First-principles data

r2SCAN meta-GGA gives TaNb2Si2 in P4/mbm (-0.8% biaxial strain in the (110) plane) an electronic DOS in a window of about ±0.2 eV centered on the Fermi energy of 0.560 states/eV per atom, an elastic strain energy of 2.753 meV/atom and a half-trace of the in-plane stress tensor (compression negative) of -3.304 GPa.

r2SCAN meta-GGA predicts that monoclinic SnSbSe2 in #11 (-1.5% biaxial strain in the (001) plane, other dimensions held) has an electronic DOS in a window of about ±0.2 eV centered on the Fermi energy of 0.182 states/eV per atom, an elastic strain energy of 2.866 meV/atom and a half-trace of the in-plane stress tensor (compression negative) of -1.000 GPa.

DFT-LDA gives rhombohedral PtAu in #166 an electronic DOS in a window of about ±0.2 eV centered on the Fermi energy of 0.575 states/eV per atom and a Fermi-surface average of v_F of 6.578 10⁵ m/s.

HISS predicts that tetragonal TiMo8 in #139 has an electronic DOS in a window of about ±0.2 eV centered on the Fermi energy of 0.343 states/eV per atom.

OFR2 gives Zr3AlSe in Cmcm an electronic DOS in a window of about ±0.2 eV centered on the Fermi energy of 0.637 states/eV per atom.

HSE06 hybrid DFT gives trigonal Al2Ga2N3As in #156 (-2.4% uniaxial strain along [0001]) an electronic DOS in a window of about ±0.2 eV centered on the Fermi energy of 0.053 states/eV per atom.

PBEsol+SOC predicts that tetragonal Hf2Co2Ag in #127 has an electronic DOS in a window of about ±0.2 eV centered on the Fermi energy of 0.795 states/eV per atom.

DFT (PBEsol) predicts that Rh3Co4Ag in Cm has an electronic DOS in a window of about ±0.2 eV centered on the Fermi energy of 1.142 states/eV per atom, a spin polarization near E_F of -20.85 % and a maximum atom-resolved spin moment of 1.852 μB.

r2SCAN meta-GGA predicts that Nb3FeCu in Fmmm (-1.5% biaxial strain in the (001) plane) has an electronic DOS in a window of about ±0.2 eV centered on the Fermi energy of 1.112 states/eV per atom, an elastic strain energy of 4.154 meV/atom and a half-trace of the in-plane stress tensor (compression negative) of -2.522 GPa.

BEEF-vdW gives rhombohedral tantalum diselenide (TaSe2) in #160 (at 6 GPa) an electronic DOS in a window of about ±0.2 eV centered on the Fermi energy of 0.788 states/eV per atom, a Fermi-surface average of v_F of 2.790 10⁵ m/s, a modulus of rigidity (Hill average) of 41.20 GPa, a Young's modulus E in the Hill approximation of 105.0 GPa, an elastic stiffness coefficient c11 of 184.8 GPa and an elastic stiffness coefficient c12 of 64.71 GPa.

r2SCAN meta-GGA predicts that CaLaMn4Ge4 in P4/mmm has an electronic DOS in a window of about ±0.2 eV centered on the Fermi energy of 0.395 states/eV per atom, a spin polarization near E_F of -22.02 % and a maximum atom-resolved spin moment of 3.982 μB.

optB88-vdW predicts that MnSi in Pm-3m has an electronic DOS in a window of about ±0.2 eV centered on the Fermi energy of 1.068 states/eV per atom, a Fermi-surface average of v_F of 3.676 10⁵ m/s, an elastic stiffness coefficient c11 of 327.6 GPa and an elastic stiffness coefficient c12 of 165.6 GPa.

rev-vdW-DF2 gives orthorhombic AlCo in #62 (on the lattice of TiCo) an electronic DOS in a window of about ±0.2 eV centered on the Fermi energy of 1.018 states/eV per atom.

HSE06 hybrid DFT predicts that tetragonal Co4Pt4Ni in #139 has an electronic DOS in a window of about ±0.2 eV centered on the Fermi energy of 0.459 states/eV per atom, a spin polarization near E_F of -38.08 % and a maximum atom-resolved spin moment of 2.243 μB.

DFT (PBEsol) predicts that Ir5Pd in Cmmm has an electronic DOS in a window of about ±0.2 eV centered on the Fermi energy of 1.075 states/eV per atom.

WC predicts that orthorhombic ordered Mg1.5Zn0.5Au in #65 has an electronic DOS in a window of about ±0.2 eV centered on the Fermi energy of 0.261 states/eV per atom.

DFT (PBEsol) gives orthorhombic Zr2Te in #63 an electronic DOS in a window of about ±0.2 eV centered on the Fermi energy of 0.698 states/eV per atom.

r2SCAN meta-GGA gives trigonal TiSi3TaC5 in #156 an electronic DOS in a window of about ±0.2 eV centered on the Fermi energy of 0.284 states/eV per atom.

DFT (PBEsol) predicts that MgYRh2Ge2 in P-3m1 has an electronic DOS in a window of about ±0.2 eV centered on the Fermi energy of 0.436 states/eV per atom, a modulus of rigidity (Hill average) of 58.47 GPa, a Young's modulus E in the Hill approximation of 150.4 GPa, an elastic stiffness coefficient c11 of 233.5 GPa, an elastic stiffness coefficient c12 of 95.25 GPa and an elastic stiffness coefficient c13 of 65.18 GPa.

DFT (PBEsol) predicts that WMoSi3C5 in R3m (-4.5% biaxial strain in the (0001) plane, other dimensions held) has an electronic DOS in a window of about ±0.2 eV centered on the Fermi energy of 0.412 states/eV per atom, an elastic strain energy of 86.68 meV/atom and a half-trace of the in-plane stress tensor (compression negative) of -29.39 GPa.

HSE06 hybrid DFT gives cubic Co2MgSi in #225 an electronic DOS in a window of about ±0.2 eV centered on the Fermi energy of 0.206 states/eV per atom, a Fermi-surface average of v_F of 3.885 10⁵ m/s, a modulus of rigidity (Hill average) of 131.5 GPa, a Young's modulus E in the Hill approximation of 320.9 GPa, an elastic stiffness coefficient c11 of 361.8 GPa and an elastic stiffness coefficient c12 of 105.9 GPa.

r2SCAN meta-GGA gives orthorhombic ZrFe5B2 in #71 (no spin) an electronic DOS in a window of about ±0.2 eV centered on the Fermi energy of 1.500 states/eV per atom and a ΔE relative to the FM-initialized calculation of 696.2 meV per Fe atom.

HSE06 hybrid DFT predicts that V4TiC5 in R-3m has an electronic DOS in a window of about ±0.2 eV centered on the Fermi energy of 0.226 states/eV per atom.

optB88-vdW predicts that tetragonal Co4PtAl5 in #123 (+0.8% biaxial strain in the (001) plane) has an electronic DOS in a window of about ±0.2 eV centered on the Fermi energy of 0.411 states/eV per atom.

HSE06 hybrid DFT predicts that trigonal Ti4TaCrGe4 in #156 has an electronic DOS in a window of about ±0.2 eV centered on the Fermi energy of 0.347 states/eV per atom, a spin polarization near E_F of 6.69 % and a maximum atom-resolved spin moment of 3.756 μB.

DFT (PBEsol) predicts that monoclinic copper thiochromite (CuCr2S4) in #12 (remark: not the ground state) has an electronic DOS in a window of about ±0.2 eV centered on the Fermi energy of 0.621 states/eV per atom, a spin polarization near E_F of 8.27 %, a maximum atom-resolved spin moment of 1.053 μB and an energy relative to the I41/amd phase of 70.14 meV/atom.

r2SCAN+SOC predicts that monoclinic LuAg5 in #12 has an electronic DOS in a window of about ±0.2 eV centered on the Fermi energy of 0.377 states/eV per atom.

DFT (PBEsol) predicts that tetragonal Ag6CdGa in #123 (on the lattice of Ag6ZnGa) has an electronic DOS in a window of about ±0.2 eV centered on the Fermi energy of 0.302 states/eV per atom.

r2SCAN meta-GGA predicts that cubic Cr2Co in #227 (remark: doubtful: a missing or small moment may come from starting with too little spin, or none) has an electronic DOS in a window of about ±0.2 eV centered on the Fermi energy of 0.914 states/eV per atom.

r2SCAN meta-GGA predicts that tetragonal Ba2Pt2Pd2P3 in #119 (on the lattice of Ca2Pt2Pd2P3) has an electronic DOS in a window of about ±0.2 eV centered on the Fermi energy of 0.440 states/eV per atom.

r2SCAN meta-GGA gives tetragonal ordered Hf0.2Zr0.8Zn in #123 an electronic DOS in a window of about ±0.2 eV centered on the Fermi energy of 0.250 states/eV per atom.

r2SCAN meta-GGA gives rhombohedral Co4Ag3 in #166 an electronic DOS in a window of about ±0.2 eV centered on the Fermi energy of 0.600 states/eV per atom, a spin polarization near E_F of -58.48 % and a maximum atom-resolved spin moment of 2.020 μB.